Calculated properties

## AlFe₄Ta (F-43m)
r2SCAN meta-GGA results
EFG Vzz (Ta): 0.00 ×10²¹ V/m²
EFG Vzz (Fe): -7.80 ×10²¹ V/m²
EFG asymmetry (Fe): 0.00
EFG Vzz (Al): 0.00 ×10²¹ V/m²

## RuK₂Cl₆ (C2/m)
r²SCAN+rVV10 results
EFG Vzz (Ru): 19.7 ×10²¹ V/m²
EFG asymmetry (Ru): 0.11
magnitude of CQ(Ru): 220 MHz
maximum ruthenium nuclear quadrupole resonance (NQR) frequency: 65.7 MHz